1. hexagonal Pd5Ca [P6/mmm]: r²SCAN (remark: not checked against measurements) area fraction of open FS sheets 90 %, closed hole pocket share of the Fermi surface area 8 %, closed electron pocket share of the Fermi surface area 2 %
2. HfCp2Me2 adsorbed on amorphous Si2N2O with 1.7 NH2, 3.4 OH and 3.4 NH per nm², coverage 0.85 per nm², intact: r2SCAN+rVV10 (remark: not checked against measurements; one small patch, and a learned potential made the glass; the surface is metastable, as it has a lower form) adsorption energy, defined as E(adsorbate/surface) − E(surface) − E(free adsorbate) -0.90 eV
3. uncovered W(110) surface, reaction BCl3 → BCl2* + Cl* (dissociative adsorption), in-plane supercell area 1.13 nm²: rev-vdW-DF2//r2SCAN+rVV10 (remark: r2SCAN+rVV10 missed its lab check on barriers) barrier height referenced to the adsorbed state 0.12 eV, apparent activation energy (TS relative to the separated reactants) -1.95 eV, reverse barrier 0.91 eV
4. amorphous InGaZnO4 of low density (4.75 g/cm³), Ga atom (bonded to 4 O; 3.88 Å from the defect) at an O vacancy (charge 0; the missing O was bonded to 1 In, 2 Ga and 1 Zn; nearest metals Ga at 1.6 Å, In at 2.1 Å, Ga at 2.2 Å, Zn at 2.5 Å and Ga at 2.9 Å): LAK on r2SCAN geometries (remark: such values missed their lab check; a learned potential made the glass) ⁷¹Ga quadrupole coupling constant (C_Q) 8.8 MHz
5. hydrogen-terminated Si0.5Ge0.5 (100)-(2×1) with singly capped dimer atoms, modified by adding 3.3 × 10¹⁴ cm⁻² of HF, recoil ejection of GeH2 from the surface, COM kick to GeH2 along the outward normal, 2 Ge-Si bonds to slab, group's Ge at depth 3.16 Å from topmost atom, A_cell = 1.22 nm², T = 0 K: r2SCAN+rVV10 on r2SCAN geometries (remark: not checked against measurements) unrelaxed binding energy of GeH2 (cost of removal as a neutral unit, all atoms fixed) 4.79 eV
6. reaction Ti(N(CH3)2)3Cp(g) + 3 Al(C2H5)3(g) → Al3Ti(s) + 3 CH3NCH2(g) + 23/2 C2H4(g) + 7/2 H2(g): ωB97M-V with measured sublimation enthalpies and rev-vdW-DF2's formation energy of the solid (remark: this method missed its lab check) heat of reaction at 298 K (ΔH) 10.79 eV
7. rutile SnO2 [P42/mnm], Al on Sn's site, charge 0, spin 1/2, about C2v symmetry, nucleus: Al with 6 O at 1.85 to 2.12 Å, part of the defect, 2.12 Å from the atom with the most spin: PBEsol on HSE06 geometries aluminum-27 nuclear quadrupole coupling eQV_zz/h -2.72 MHz, integrated spin magnetization in the atom's Voronoi volume -0.006 electrons
8. gas-phase reaction YI2 → YI + I: PBE0-D3(BJ) (remark: not checked against measurements) reaction enthalpy for bond cleavage at 298 K 358.0 kJ/mol, reaction entropy at 298 K and 1 bar 99 J/(mol K)